DFT results

At the PBEsol+SOC level, a neutral Pt-on-Ag antisite in Pt2AgS3 [P-3m1] (36-atom cell) (remark: doubtful: the moment doesn't fit the electron count, so bands are partly filled on this k-mesh) shows a net spin moment of the cell of 0.563 μB, a largest spin moment on one atom of 0.129 μB and a largest orbital moment on one atom, in size of 0.087 μB.

According to EV93, a neutral Ar interstitial defect (Ar_i) in GdMnGe2O7 [#67] (44-atom cell) has a net spin moment of the cell of 44 μB and a largest spin moment on one atom of 6.762 μB.

At the LDA level, a Na-on-Si substitution (Na_Si) (site 1 of 2) in FeSi2 [#64] (1 in 16) (remark: doubtful) shows a net spin moment of the cell of 0.001 μB and a largest spin moment on one atom of 0.001 μB.

According to GGA-PBEsol, a neutral vacant Mg site (Va_Mg) in MgV2O6 [#12] (54-atom cell) has a net spin moment of the cell of 2 μB and a largest spin moment on one atom of 0.210 μB.

According to r²SCAN, an Au-on-W substitution (Au_W) in WO3 [#113] (12.5% Au) (remark: doubtful) has a net spin moment of the cell of 1 μB.

According to optB88-vdW, a neutral vacant La site (Va_La) in LaYO3 [#187] (30-atom cell) has a net spin moment of the cell of 2.999 μB and a largest spin moment on one atom of 0.192 μB.

At the LDA level, a Ru-on-Al substitution (Ru_Al) in tialite (Al2TiO5) (1 in 12) shows a net spin moment of the cell of 0.999 μB and a largest spin moment on one atom of 0.742 μB.

According to GGA-PBEsol, Pt substituting for Al in Mn2CoAl [F-43m] (1 in 8) (remark: doubtful: the moment doesn't fit the electron count, so bands are partly filled on this k-mesh) has a net spin moment of the cell of 13.61 μB and a largest spin moment on one atom of 2.487 μB.

At the HSE06+D3(BJ) level, a Zn-on-Se substitution (Zn_Se) (site 2 of 2) in 3R-InSe (1 in 14) (remark: doubtful) shows a net spin moment of the cell of 0.250 μB and a largest spin moment on one atom of 0.022 μB.

According to r²SCAN, a neutral Li interstitial in SrLa2RuO6 [R-3] (30-atom cell) has a net spin moment of the cell of 5 μB and a largest spin moment on one atom of 1.325 μB.

According to r2SCAN+rVV10, a Mn-on-Ga substitution (Mn_Ga) in zinc-blende GaSb [#216] (1 in 16) (remark: doubtful) has a net spin moment of the cell of 4 μB.

At the vdW-DF level, Hf substituting for Lu in Lu2MnSe4 [I41/amd] (1 in 8) (remark: doubtful: the moment doesn't fit the electron count, so bands are partly filled on this k-mesh) shows a net spin moment of the cell of 19.12 μB and a largest spin moment on one atom of 4.303 μB.

According to PBE0-1/3, a S-on-F substitution (S_F) in Cs2KCuF6 double perovskite (1 in 24) has a net spin moment of the cell of 9 μB and a largest spin moment on one atom of 1.369 μB.

According to r²SCAN, a Re-on-Ru substitution (Re_Ru) in Ca2LaRuO6 [#148] (1 in 4) (remark: doubtful) has a net spin moment of the cell of 7 μB and a largest spin moment on one atom of 1.956 μB.

At the mBEEF level, a Cu-on-Sn substitution (Cu_Sn) in ilmenite CdSnO3 (1 in 8) shows a net spin moment of the cell of 1 μB and a largest spin moment on one atom of 0.575 μB.

According to r2SCAN+rVV10, a neutral Br vacancy (site 3 of 3) in Sr4SbBr5 [C2/m] (30-atom cell) has a net spin moment of the cell of 1 μB and a largest spin moment on one atom of 0.057 μB.

According to r²SCAN, a Bi-on-In substitution (Bi_In) in wurtzite InAs [#186] (1 in 18) (remark: doubtful) has a net spin moment of the cell of 0.230 μB and a largest spin moment on one atom of 0.025 μB.

According to r²SCAN, Cl substituting for O (2-fold site) in SrV3O7 [Pmmn] (1 in 28) has a net spin moment of the cell of 13 μB and a largest spin moment on one atom of 1.595 μB.

According to r2SCAN+rVV10, a Cu-on-Si substitution (Cu_Si) in zinc-blende SiGe [#216] (1 in 27) (remark: doubtful) has a net spin moment of the cell of 0.249 μB and a largest spin moment on one atom of 0.029 μB.

At the r²SCAN level, a Sn-on-Sb substitution (Sn_Sb) (site 1 of 3) in Al6P2AsSb3 [#156] (1 in 12) (remark: doubtful: the moment doesn't fit the electron count, so bands are partly filled on this k-mesh) shows a net spin moment of the cell of 0.556 μB and a largest spin moment on one atom of 0.097 μB.

At the r2SCAN+D3(BJ) level, a neutral Ga vacancy in a sheet of GaSF (48-atom cell) shows a net spin moment of the cell of 3 μB and a largest spin moment on one atom of 0.584 μB.

According to GGA-PBEsol, a W-on-Mo substitution (W_Mo) (site 1 of 2) in α-NiMoO4 [#12] (12.5% W) has a net spin moment of the cell of 16 μB and a largest spin moment on one atom of 1.522 μB.

At the GGA-PBEsol level, an Ag-on-Ga substitution (Ag_Ga) in zinc-blende GaN (1 in 16) shows a net spin moment of the cell of 2 μB and a largest spin moment on one atom of 0.366 μB.

At the r²SCAN level, F substituting for O (site 1 of 2) in CaNi4O8 [R-3m] (1 in 16) shows a net spin moment of the cell of 5 μB and a largest spin moment on one atom of 1.666 μB.